{"formula": "diffusion of carbon along the Σ3 (112)[1-10] symmetrical tilt grain boundary in body-centered cubic molybdenum", "xc": "r²SCAN", "remark": "this method missed its lab check", "energy of the segregated solute minus that at its most stable site in bulk Mo [eV]": -1.34}